Computed values

When the reaction SiH3CH3(g) + H* → SiH2CH3* + H2(g) (exchange with a surface group; the two bonds swap partners) at a surface Si atom on H-covered Si(001)-2×1 (2.36 nm² cell) is calculated with transition-state theory on HSE06-D3(BJ)//r2SCAN+rVV10 (remark: not checked against measurements), the log10 of the first-order rate constant in s⁻¹ for barrier crossing from the adsorbed state at 800 °C is 1.5.